DFT results

Crystal; Space group; Functional; Energy separation between the two highest valence bands [eV]
tetragonal Cs₂KIF₈; I4̄m2; r2SCAN; 0.73
monoclinic C₁₂H₁₃N₃O₄; Cc; r2SCAN+rVV10; 0.03
trigonal Y₂ScN₃; P3̄m1; r2SCAN; 0.01
SrY2GeN4; Cmcm; r2SCAN; 0.00
monoclinic In₂ZrBr₄Cl₂; C2/m; r2SCAN+rVV10; 0.26
rhombohedral PbBi₂Se₂S₂; R3̄m; r2SCAN+rVV10; 0.77
orthorhombic Rb₂LiSrBr₅; Cmc2₁; r2SCAN+rVV10; 0.00
monoclinic C₁₃H₁₅FN₂O₂; C2/c; r2SCAN+rVV10; 0.02
monoclinic CsZn₄(BO₃)₃; P2/c; r2SCAN; 0.00
Sr3TeO6; P21/c; r2SCAN; 0.00
tetragonal Ca₁₁Si₄O₁₈S; I4/mmm; r2SCAN; 0.02
tetragonal ZrSnO₄; I4̄m2; r2SCAN; 0.17